Computed values

r2SCAN run on ScAl7N8 (space group Cm), Sr on Sc's site, an ordered alloy (remark: the spin is unsure; this charge state isn't settled) finished: local magnetic moment on the Sr atom in charge state +1, within its PAW sphere = 0.18 Bohr magnetons